DFT results

According to PBEsol, Ga diffusion along the Σ5(310)[001] STGB in fcc Rh (remark: the same calculation in r2SCAN missed its lab check) has an activation energy for migration of the Ga–vacancy pair on Rh sites along [001] of 0.97 eV, an activation energy for migration of the Ga–vacancy pair on Rh sites along [1-30] of 1.08 eV and a Ga interstitial(cy) migration barrier along [1-30] of 1.01 eV.